First-principles data

β-Ga2O3 [C2/m], Ca on Ga's site next to interstitial Ga, charge +1, spin 1/2, on the Ga site with 6 O at a mean 2.00 Å, about C1 symmetry, nucleus: Ga with 4 O at 1.82 to 2.12 Å and 1 Ga at 2.47 Å, part of the defect and with the most spin | HSE06 (remark: this charge is never the stable one) | CQ(⁶⁹Ga): -17.4 MHz | electric field gradient asymmetry parameter: 0.53 | Voronoi atomic spin population ρ: 0.283 electrons | s-orbital spin population in the atom's PAW sphere: 0.108 electrons | PAW-sphere p spin population of the atom: 0.100 electrons | d-projected spin magnetization within the atom's PAW sphere: 0.025 electrons